{"formula": "AuY2Zn", "sg": "No. 6", "xc": "MACE-MPA-0 (machine-learned potential)", "remark": "doubtful", "B0 [GPa]": 61}
{"formula": "AlGe3Ru4", "sg": "No. 229", "xc": "LDA", "N(E) within ~0.4 eV of EF [states/eV per atom]": 0.345, "Voigt–Reuss–Hill shear modulus [GPa]": 97.90, "Young's modulus (Voigt–Reuss–Hill average) [GPa]": 259.9, "highest phonon frequency at q = 0 for the cell used in the calculation [cm^-1]": 326.7, "mixing enthalpy with respect to Pm-3m RuAl and Pm-3m RuGe [meV per atom]": -24.42, "VRH Poisson's ratio": 0.327}
{"formula": "AlB2-type ZrB2", "sg": "P6/mmm", "case": "+4.5% shear strain between [0001] and [1-100]", "xc": "HISS", "remark": "without LO-TO splitting", "highest optical phonon frequency at Γ [cm^-1]": 830}
{"formula": "HfO6Sc2Sr", "sg": "No. 164", "xc": "PBEsol", "remark": "doubtful", "mh* (harmonic average over directions) [m0]": 1.592}
{"formula": "Sn2SiGe2", "sg": "R3m", "case": "at 8 GPa", "xc": "PBEsol", "remark": "without LO-TO splitting", "highest optical phonon frequency at Γ [cm^-1]": 397}
{"formula": "HfSb2Zr3", "sg": "No. 1", "xc": "MACE-MPA-0 (machine-learned potential)", "transverse sound velocity vt of the polycrystalline aggregate [km/s]": 2.204, "Debye temperature derived from elastic moduli [K]": 261.2}
{"formula": "CuMo2NbRu2", "sg": "No. 99", "xc": "PET-OMat-S (machine-learned potential)", "remark": "without LO-TO splitting", "highest optical phonon frequency at Γ [cm^-1]": 219}
{"formula": "LaLuNb2O8", "sg": "No. 82", "xc": "SevenNet-0+D3(BJ) (machine-learned potential)", "remark": "without LO-TO splitting", "highest optical phonon frequency at Γ [cm^-1]": 774}
{"formula": "rock-salt HgO", "sg": "Fm-3m", "xc": "LDA", "N(E) within ~0.4 eV of EF [states/eV per atom]": 0.341, "highest phonon frequency at q = 0 for the cell used in the calculation [cm^-1]": 350.9}
{"formula": "PdPt2Al3", "sg": "P4/mmm", "xc": "OFR2", "N(E) within ~0.2 eV of EF [states/eV per atom]": 0.309}
{"formula": "AuRh2Ti3", "sg": "No. 123", "xc": "HSE06", "total magnetic moment per atom [μ_B/atom]": 0.40}
{"formula": "white tin (Sn)", "case": "uniaxial strain ∥ [110]: -1.5%", "xc": "HISS+SOC", "N(E) within ~0.2 eV of EF [states/eV per atom]": 0.398, "mean magnitude of the group velocity on the Fermi surface [10⁵ m/s]": 14.46}